Computed values

According to r2SCAN meta-GGA, tetragonal Sc$_{2}$Mg$_{2}$Ir$_{4}$B in I4/mmm, no. 139 has an absorption of a small sphere in water (400 to 700 nm) of 15 μm²/μm³ and an absorption of a small sphere in water (700 to 1350 nm) of 3.4 μm²/μm³.
At the r2SCAN meta-GGA level, tetragonal Ba$_{2}$Pt$_{4}$Ga$_{3}$Bi in P$\bar{4}$m2, no. 115 shows an absorption of a small sphere in water (400 to 700 nm) of 26 μm²/μm³ and an absorption of a small sphere in water (700 to 1350 nm) of 4.8 μm²/μm³.
According to r2SCAN meta-GGA, hexagonal Sc$_{3}$IrIn$_{3}$Si$_{2}$ in P$\bar{6}$2m, no. 189 has an absorption of a small sphere in water (400 to 700 nm) of 9.4 μm²/μm³ and an absorption of a small sphere in water (700 to 1350 nm) of 3.7 μm²/μm³.
At the r2SCAN meta-GGA level, orthorhombic Co$_{5}$Ga$_{3}$ in Cmmm, no. 65 shows an absorption of a small sphere in water (400 to 700 nm) of 21 μm²/μm³ and an absorption of a small sphere in water (700 to 1350 nm) of 5.2 μm²/μm³.
According to r2SCAN meta-GGA, tetragonal Y$_{2}$Rh$_{4}$Zn$_{2}$B in I4/mmm, no. 139 has an absorption of a small sphere in water (400 to 700 nm) of 16 μm²/μm³ and an absorption of a small sphere in water (700 to 1350 nm) of 6.0 μm²/μm³.
According to r2SCAN meta-GGA, orthorhombic Ca$_{3}$Mg$_{2}$Ag in Cmmm, no. 65 has an absorption of a small sphere in water (400 to 700 nm) of 39 μm²/μm³ and an absorption of a small sphere in water (700 to 1350 nm) of 6.7 μm²/μm³.
At the r2SCAN+rVV10 level, Y4SnTe3 in I4/mmm shows an absorption of a small sphere in water (400 to 700 nm) of 17 μm²/μm³ and an absorption of a small sphere in water (700 to 1350 nm) of 14 μm²/μm³.
At the r2SCAN meta-GGA level, rhombohedral Mg$_{2}$Pd$_{4}$CuSb in R$\bar{3}$m, no. 166 shows an absorption of a small sphere in water (400 to 700 nm) of 25 μm²/μm³ and an absorption of a small sphere in water (700 to 1350 nm) of 6.1 μm²/μm³.
At the r2SCAN meta-GGA level, Rh2Zn2Ge in P4/mbm shows an absorption of a small sphere in water (400 to 700 nm) of 18 μm²/μm³ and an absorption of a small sphere in water (700 to 1350 nm) of 6.9 μm²/μm³.
At the r2SCAN meta-GGA level, trigonal AcNiSbH in P3m1, no. 156 shows an absorption of a small sphere in water (400 to 700 nm) of 12 μm²/μm³ and an absorption of a small sphere in water (700 to 1350 nm) of 13 μm²/μm³.
According to r2SCAN meta-GGA, orthorhombic Nb$_{2}$Ru$_{3}$Zn in Cmmm, no. 65 has an absorption of a small sphere in water (400 to 700 nm) of 6.2 μm²/μm³ and an absorption of a small sphere in water (700 to 1350 nm) of 2.7 μm²/μm³.
According to r2SCAN meta-GGA, Na2PdPtIn4 in Amm2 has an absorption of a small sphere in water (400 to 700 nm) of 22 μm²/μm³ and an absorption of a small sphere in water (700 to 1350 nm) of 4.6 μm²/μm³.
At the r2SCAN meta-GGA level, hexagonal BaAuO$_{2}$ in P6$_{3}$/mmc, no. 194 shows an absorption of a small sphere in water (400 to 700 nm) of 13 μm²/μm³ and an absorption of a small sphere in water (700 to 1350 nm) of 4.8 μm²/μm³.
At the r2SCAN meta-GGA level, tetragonal Sr$_{2}$AgZn in P4/mmm, no. 123 shows an absorption of a small sphere in water (400 to 700 nm) of 37 μm²/μm³ and an absorption of a small sphere in water (700 to 1350 nm) of 7.7 μm²/μm³.
At the r2SCAN meta-GGA level, tetragonal ordered Ta$_{1.5}$Nb$_{0.5}$Fe in P4/mmm, no. 123 shows an absorption of a small sphere in water (400 to 700 nm) of 13 μm²/μm³ and an absorption of a small sphere in water (700 to 1350 nm) of 3.7 μm²/μm³.
At the r2SCAN meta-GGA level, Au3Ge2Sb2 in C2/m shows an absorption of a small sphere in water (400 to 700 nm) of 12 μm²/μm³ and an absorption of a small sphere in water (700 to 1350 nm) of 3.6 μm²/μm³.
According to r2SCAN meta-GGA, Pd2AlSn in P4/mmm has an absorption of a small sphere in water (400 to 700 nm) of 21 μm²/μm³ and an absorption of a small sphere in water (700 to 1350 nm) of 3.9 μm²/μm³.
According to r2SCAN+rVV10, tetragonal PaOTe in P4/nmm, no. 129 has an absorption of a small sphere in water (400 to 700 nm) of 11 μm²/μm³ and an absorption of a small sphere in water (700 to 1350 nm) of 5.8 μm²/μm³.
According to r2SCAN+rVV10, tetragonal BaRuSnP in P4/nmm, no. 129 has an absorption of a small sphere in water (400 to 700 nm) of 21 μm²/μm³ and an absorption of a small sphere in water (700 to 1350 nm) of 6.8 μm²/μm³.
At the r2SCAN meta-GGA level, tetragonal Zr$_{2}$AuAl in I4/mmm, no. 139 shows an absorption of a small sphere in water (400 to 700 nm) of 17 μm²/μm³ and an absorption of a small sphere in water (700 to 1350 nm) of 6.9 μm²/μm³.
According to r2SCAN meta-GGA, tetragonal Li$_{4}$Pd$_{3}$ in I4/mmm, no. 139 has an absorption of a small sphere in water (400 to 700 nm) of 28 μm²/μm³ and an absorption of a small sphere in water (700 to 1350 nm) of 5.9 μm²/μm³.
At the r2SCAN meta-GGA level, tetragonal ScHfRu$_{2}$ in P4/mmm, no. 123 shows an absorption of a small sphere in water (400 to 700 nm) of 12 μm²/μm³ and an absorption of a small sphere in water (700 to 1350 nm) of 8.0 μm²/μm³.
At the r2SCAN meta-GGA level, orthorhombic BaIn$_{3}$Sn in Cmcm, no. 63 shows an absorption of a small sphere in water (400 to 700 nm) of 12 μm²/μm³ and an absorption of a small sphere in water (700 to 1350 nm) of 4.6 μm²/μm³.
According to r2SCAN meta-GGA, monoclinic Nb$_{6}$CP$_{2}$ in P2$_{1}$/c, no. 14 has an absorption of a small sphere in water (400 to 700 nm) of 12 μm²/μm³ and an absorption of a small sphere in water (700 to 1350 nm) of 4.1 μm²/μm³.